[PBEsol on HSE06 geometries] 4H-silicon carbide (space group P6_3mc), O–Sc complex (O_C–Sc_Si), 4H polytype, charge 0, spin 1/2, on the hexagonal site of C and the quasi-cubic site of Si, about C1 symmetry, nucleus: C with 4 Si at 1.86 to 1.89 Å, 1.86 Å from the atom with the most spin, the higher in isotropic coupling's size of 2 such: ¹³C Fermi contact term a = 16.4 MHz, dipolar part of the ¹³C hyperfine interaction, (A∥ − A_iso)/2 = 5.04 MHz, spin density integrated over the atom's Voronoi cell = 0.056 electrons
[HSE06 on r2SCAN geometries] amorphous multicomponent oxide with In, Ga and Zn cations in a mole ratio of 1:2:1, O atom (bonded to 1 In and 2 Ga; 2.94 Å from the defect) at interstitial H (charge +1; as a hydroxyl; nearest metals Ga at 2.3 Å, Ga at 2.6 Å, In at 2.7 Å, Ga at 2.8 Å and In at 3.0 Å) (remark: such values missed their lab check; a learned potential made the glass): ¹⁷O quadrupole coupling constant (C_Q) = 6.21 MHz
[binary-encounter-Bethe (BEB) theory on G0W0 levels//ωB97X-D3(BJ)] gaseous Co(OAc)3, name: tris(acetato)cobalt (remark: not checked against measurements): total electron impact ionisation cross-section at 100 eV = 26.8 Å², total electron impact ionisation cross-section at 200 eV = 23.1 Å², total electron impact ionisation cross-section at 500 eV = 14.6 Å², total electron impact ionisation cross-section at 1000 eV = 9.14 Å²
[r2SCAN+rVV10] Sr-doped monoclinic Hf0.5Zr0.5O2 (P21/c) with Sr on 6.25% of cation sites and charge-compensating vacancies on 3.12% of O sites, clamped to the polar phase's (001) plane at +2% biaxial strain, in its own lowest orientation, one quasi-random Hf15Zr15Sr2O62 cell (remark: not checked against measurements): shortest pseudocubic lattice parameter = 5.146 angstrom, length of the middle pseudocubic axis = 5.152 angstrom, longest pseudocubic lattice constant = 5.380 angstrom
[RPBE] O vacancy near the interface of SiO2 on the ±c polar faces of 4H-SiC, 3.1 Å into the amorphous SiO2 from interface 1, the Si face, (0001), of 4H-SiC against SiO2, total charge 0, reaction: Si-Si + a free H atom → Si• + H-Si, or a bridge of H (remark: one path at one site in one model; the reactants have a lower arrangement; not checked against measurements): Ea,fwd = 0.35 eV, energy difference between final and initial states, E_f − Ei = -1.37 eV
[RPBE//rev-vdW-DF2] the reaction CH2CH* → CH2C* + H* on Al/Cu-terminated θ-CuAl2(101) (remark: not checked against measurements; the surface itself rearranges): ΔE_rxn (species adsorbed separately) = 0.57 eV
[HSE06 on r2SCAN geometries] AlP:Sn (F-43m, N_Sn = 3.8×10²⁰ cm⁻³, 1.56% of Al sites), periodic array of neutral dopants, at the undoped r2SCAN lattice, no spin-orbit coupling (remark: this method missed its lab check): Fermi energy measured from the top of the valence band = 2.491 eV, electron optical effective mass = 0.377 m_0, unscreened plasma energy ħω_p = 1.18 eV
[DFT (r2SCAN)] Ag-doped Σ7 (0001) twist grain boundary in hcp Ru, most stable site, one solute atom per 1.33 nm²: r_min(Ag–Ru) measured from the solute = 2.52 angstrom, Q_Bader(Ag solute) = -0.11 e, V_Voronoi of the Ag solute = 15.2 Å³
[hybrid DFT (HSE06)] silicon-I, Au–Ga complex (Au_Si–Ga_Si), charge +1, spin 1/2, about Cs symmetry, nucleus: Si with 3 Si at 2.34 to 2.37 Å and 1 Ga at 2.39 Å, 6.12 Å from the atom with the most spin (remark: the isotropic part lacks core polarization): A_iso(²⁹Si) = -14.1 MHz, anisotropic ²⁹Si hyperfine constant b (A∥ = a + 2b) = -4.86 MHz
[transition-state theory on RPBE with PBEsol's prefactor] lone Hf adatom at an A-type step edge on the Hf(0001) surface (remark: the same calculation in r2SCAN+rVV10 missed its lab check on barriers; the slab's magnetism may be an artefact; only a scale, as the barrier is under 3 kT): k_terrace per path for hopping (T = 25 °C) = 6.8e+11 s⁻¹, k_terrace per path for hopping (T = 100 °C) = 7.4e+11 s⁻¹, k_terrace per path for hopping (T = 250 °C) = 8.1e+11 s⁻¹, k_terrace per path for hopping (T = 400 °C) = 8.5e+11 s⁻¹
[DFT (r2SCAN)] amorphous gallium zinc oxide with an atomic Ga:Zn ratio of 1:2, O atom (bonded to 1 Ga and 3 Zn; 3.29 Å from the defect) at an O vacancy holding one H (charge -1; as H on metal; the missing O was bonded to 2 Ga and 1 Zn; nearest metals Zn at 1.8 Å, Ga at 1.9 Å, Ga at 2.1 Å, Zn at 2.7 Å and Ga at 3.4 Å) (remark: not checked against measurements; a learned potential made the glass; metals trap two of the electrons, and in HSE06 such forms are almost never as stable as charge +1; without the cell's charged background, about 0.2 eV higher per unit of positive charge; with the core hole its sign may differ): ΔEB(O 1s, initial state) with respect to the pristine-film O average = 0.36 eV, initial-state O 1s core-level shift (CLS) from the same atom's binding energy in the pristine structure = -0.31 eV
[r2SCAN+rVV10] pristine copper (111) substrate, surface Cu atom (bonded to 9 Cu, and to O of the adsorbate; 0.1 Å above the adsorbate-free surface's top heavy atom; one of 4 alike) beside the adsorbed product of the step O2 → O* + O* (O2 dissociates at its O-O bond), coverage 1.14 per nm² (remark: the product may have lower forms): minimum bond distance r_min(Cu–Cu) = 2.46 angstrom, largest bond length d(Cu–Cu) = 2.70 angstrom, Cu–O bond length to the adsorbate = 1.87 angstrom